Computed values

Task: estimate the DFT-LDA result for AlB4N5 (I-4m2) (-0.5% biaxial strain in the (100) plane).
Answer: harmonic average of the effective mass of holes over crystal directions 0.995 m_e

Task: estimate the TM result for orthorhombic Pb₄SSe₃ (Cmmm) (remark: doubtful).
Answer: harmonic average of the effective mass of holes over crystal directions 0.119 m_e

Q: What does GLLB-SC give for trigonal AlGaP₂ (P3m1)?
A: The harmonic average of the effective mass of holes over crystal directions is 0.374 m_e.

Q: What does r2SCAN meta-GGA give for orthorhombic Al₃As₃In₂Sb₂ (Imm2) (+1% equibiaxial strain in (001))?
A: The harmonic average of the effective mass of holes over crystal directions is 0.170 m_e, the elastic strain energy is 1.498 meV atom⁻¹ and the average in-plane normal stress (+ tensile, − compressive) is 0.872 GPa.

Q: What does rMS-RPBEl give for trigonal AlBaF₆In (P312) (remark: doubtful: it relaxed to a cell whose proportions differ from the given one's by over 8%)?
A: The harmonic average of the effective mass of holes over crystal directions is 1.593 m_e.

Q: What does r²SCAN+D3(BJ) give for triclinic C₁₈H₁₂N₄ (P1̄) (pressurized to 1.5 GPa) (remark: doubtful)?
A: The harmonic average of the effective mass of holes over crystal directions is 0.580 m_e.

Task: estimate the mBJ result for AgAlGeS4 (P1) (remark: doubtful).
Answer: harmonic average of the effective mass of holes over crystal directions 2.135 m_e

Q: What does rev-vdW-DF2 give for AgCN (R3m)?
A: The harmonic average of the effective mass of holes over crystal directions is 1.473 m_e, the elastic tensor component C11 is 13.54 GPa, the elastic tensor component C12 is 4.87 GPa, the elastic tensor component C13 is 11.94 GPa and the elastic tensor component C33 is 409.6 GPa.